First-principles data

Ga2Se3 (space group R-3c), at 2 gigapascals; DFT (PBEsol); relative change in volume ΔV/V0: -2.505 %
Cu2PbPAs (space group P4mm), at 6 gigapascals; DFT (PBE); relative change in volume ΔV/V0: -8.463 %
Mn2SSe (space group P-6m2), at 5 GPa; DFT (PBEsol); relative change in volume ΔV/V0: -12.59 %
shandite-type Ni3Sn2S2 (space group R-3m), at 20 gigapascals; DFT (PBEsol); relative change in volume ΔV/V0: -13.90 %
TaMoP2Cl2 (space group P-6m2), at 2 gigapascals; PBE+D3(BJ); relative change in volume ΔV/V0: -2.932 %
ordered BiIn0.5Ga0.5O3 (space group P-6m2), at 4.5 gigapascals; DFT (PBEsol); relative change in volume ΔV/V0: -2.821 %
La2ScAlO6 (space group P4/mmm), at 3 gigapascals; DFT (PBEsol); relative change in volume ΔV/V0: -1.533 %
Mo2ReS6 (space group P3m1), at 2 gigapascals; PBE+D3(BJ); relative change in volume ΔV/V0: -3.664 %